With r²SCAN, we obtain for a BC8 Ge(110) slab (4.9-Å-thick slab passivated with hydrogen) an E_vac − E_CBM of 3.30 eV. With WC, we obtain for a MgHgS2(11-20) slab (R3m) (t_film = 8.1 Å) an E_vac − E_CBM of 4.32 eV.